compound  symmetry  system  functional  remark  result
Nb2Cr2CN  No. 99  substitutional Zr impurity at the Nb site (next to 4 C and 1 N), on 1 of 8 sublattice sites  r2SCAN meta-GGA  -  density of states N(E) averaged over approximately EF ± 0.4 eV 0.451 states/eV per atom
ordered Bi2Te1.5Se1.5  -  neutral Te vacancy (3-fold site) in a sheet, 20-atom supercell  RPBE+D3  doubtful  conduction band minimum below the vacuum level 4.46 eV